Calculated properties

With ωB97M-V//ωB97X-D3(BJ), we obtain for the gas-phase dissociation NiCp(allyl) → NiCp + allyl (remark: not checked against measurements) a bond dissociation energy D_0 of 2.81 eV.
Calculations on the gas-phase dissociation SiF3(NHMe) → SiF3 + NHMe with CCSD(T)//ωB97X-D3(BJ) (remark: not checked against measurements) yield a bond dissociation energy D_0 of 4.85 eV.
With r2SCAN-D4//ωB97X-D3(BJ), we obtain for the gas-phase dissociation RuCpMe(CO) → RuMe(CO) + Cp (remark: not checked against measurements) a bond dissociation energy D_0 of 3.63 eV.
Calculations on the gas-phase dissociation HfCl(OEt) → Hf(OEt) + Cl with r2SCAN-D4//ωB97X-D3(BJ) (remark: not checked against measurements; the spin-orbit correction may lower a closed shell slightly too much) yield a bond dissociation energy D_0 of 5.28 eV.
Calculations on the gas-phase dissociation InMe2(OPh) → InMe2 + OPh with PBE0-D3(BJ)//ωB97X-D3(BJ) (remark: not checked against measurements) yield a bond dissociation energy D_0 of 2.75 eV.
With ωB97M-V//ωB97X-D3(BJ), we obtain for Si(O)H → SiO + H (gas phase) (remark: not checked against measurements) a bond dissociation energy D_0 of 0.82 eV.
Calculations on CF3CHO → CF2CHO + F (gas phase) (parent molecule: trifluoroacetaldehyde) with ωB97M-V//ωB97X-D3(BJ) (remark: not checked against measurements) yield a bond dissociation energy D_0 of 4.81 eV.
Calculations on SiCl(OSiH3) → Si(OSiH3) + Cl (gas phase) with ωB97M-V//ωB97X-D3(BJ) (remark: not checked against measurements) yield a bond dissociation energy D_0 of 4.76 eV.
Calculations on the gas-phase dissociation B(NMe2)2 → B(NMe2) + NMe2 with ωB97M-V//ωB97X-D3(BJ) (remark: not checked against measurements) yield a bond dissociation energy D_0 of 3.15 eV.
With r2SCAN-D4//ωB97X-D3(BJ), we obtain for the gas-phase dissociation GaMe2(NC4H8) → GaMe(NC4H8) + CH3 (ligand: pyrrolidino) (remark: not checked against measurements) a bond dissociation energy D_0 of 3.02 eV.
With ωB97M-V//ωB97X-D3(BJ), we obtain for the Co(NO) + CO dissociation channel of the isolated Co(CO)(NO) molecule (remark: not checked against measurements; unsure, as CCSD(T) disagrees; spin-contaminated; a ground state's spin is unsure; lacks the spin-orbit correction) a bond dissociation energy D_0 of 1.64 eV.
With B2GP-PLYP-D3(BJ)//ωB97X-D3(BJ), we obtain for ZrHCl2 → ZrHCl + Cl (gas phase) (remark: not checked against measurements) a bond dissociation energy D_0 of 5.38 eV.
With r2SCAN-D4//ωB97X-D3(BJ), we obtain for the gas-phase dissociation SiCl2(SMe2) → SiCl2 + Me2S (remark: not checked against measurements) a bond dissociation energy D_0 of 0.84 eV.
With r2SCAN-D4//ωB97X-D3(BJ), we obtain for the YI2 + OH dissociation channel of the isolated YI2(OH) molecule (remark: not checked against measurements) a bond dissociation energy D_0 of 5.55 eV.
With PBE0-D3(BJ)//ωB97X-D3(BJ), we obtain for the gas-phase dissociation NbOCl3 → NbOCl2 + Cl (remark: not checked against measurements) a bond dissociation energy D_0 of 4.47 eV.
With B2GP-PLYP-D3(BJ)//ωB97X-D3(BJ), we obtain for the gas-phase dissociation BMe2(NSi2H6) → BMe2 + NSi2H6 (remark: not checked against measurements) a bond dissociation energy D_0 of 5.77 eV.
Calculations on the BH3 + AsH3 dissociation channel of the isolated BH3(AsH3) molecule with B2GP-PLYP-D3(BJ)//ωB97X-D3(BJ) (remark: not checked against measurements) yield a bond dissociation energy D_0 of 0.60 eV.
With r2SCAN-D4//ωB97X-D3(BJ), we obtain for the gas-phase dissociation PbMe → Pb + CH3 (remark: not checked against measurements; an atom's spin-orbit lowering may be too small) a bond dissociation energy D_0 of 1.45 eV.
Calculations on the gas-phase dissociation BCl(NH2) → B(NH2) + Cl with B2GP-PLYP-D3(BJ)//ωB97X-D3(BJ) (remark: not checked against measurements) yield a bond dissociation energy D_0 of 3.77 eV.
With B2GP-PLYP-D3(BJ)//ωB97X-D3(BJ), we obtain for the SeH + NCO dissociation channel of the isolated SeH(NCO) molecule (remark: not checked against measurements) a bond dissociation energy D_0 of 2.54 eV.
With B2GP-PLYP-D3(BJ)//ωB97X-D3(BJ), we obtain for the gas-phase dissociation Sn(acac) → Sn + acac (acac: acetylacetonato) (remark: not checked against measurements; an atom's spin-orbit lowering may be too small) a bond dissociation energy D_0 of 3.72 eV.
With B2GP-PLYP-D3(BJ)//ωB97X-D3(BJ), we obtain for the Mo(CO)4 + C2H4 dissociation channel of the isolated Mo(C2H4)(CO)4 molecule (remark: not checked against measurements) a bond dissociation energy D_0 of 1.39 eV.
With PBE0-D3(BJ)//ωB97X-D3(BJ), we obtain for the gas-phase dissociation ZrCl3(OMe) → ZrCl3 + OCH3 (remark: not checked against measurements) a bond dissociation energy D_0 of 4.82 eV.
With ωB97M-V//ωB97X-D3(BJ), we obtain for Rh(O)H → RhH + O (gas phase) (remark: not checked against measurements) a bond dissociation energy D_0 of 3.51 eV.
With CCSD(T)//ωB97X-D3(BJ), we obtain for the GeH2 + CF3 dissociation channel of the isolated GeH2(CF3) molecule (remark: not checked against measurements) a bond dissociation energy D_0 of 2.09 eV.
With PBE0-D3(BJ)//ωB97X-D3(BJ), we obtain for the gas-phase dissociation BHMe2 → BMe2 + H (remark: not checked against measurements) a bond dissociation energy D_0 of 4.22 eV.
With PBE0-D3(BJ)//ωB97X-D3(BJ), we obtain for the Ir(OH) + OH dissociation channel of the isolated Ir(OH)2 molecule (remark: not checked against measurements; a ground state's spin is unsure) a bond dissociation energy D_0 of 3.94 eV.
With ωB97M-V//ωB97X-D3(BJ), we obtain for the gas-phase atomization of YCl to Y + Cl (remark: not checked against measurements; an atom's spin-orbit lowering may be too small) a bond dissociation energy D_0 of 5.22 eV.
Calculations on the gas-phase dissociation HfCl2(OMe) → HfCl2 + OCH3 with ωB97M-V//ωB97X-D3(BJ) (remark: not checked against measurements) yield a bond dissociation energy D_0 of 5.08 eV.
With ωB97M-V//ωB97X-D3(BJ), we obtain for the gas-phase dissociation Hhfac → hfac + H (parent molecule: hexafluoroacetylacetone (enol), hfac: the neutral radical of the hexafluoroacetylacetonato ligand) (remark: not checked against measurements) a bond dissociation energy D_0 of 4.19 eV.
With B2GP-PLYP-D3(BJ)//ωB97X-D3(BJ), we obtain for the gas-phase dissociation PH(NMe2) → P(NMe2) + H (remark: not checked against measurements) a bond dissociation energy D_0 of 3.12 eV.
Calculations on the gas-phase dissociation CuCp(NMe3) → CuCp + NMe3 with ωB97M-V//ωB97X-D3(BJ) (remark: not checked against measurements) yield a bond dissociation energy D_0 of 1.51 eV.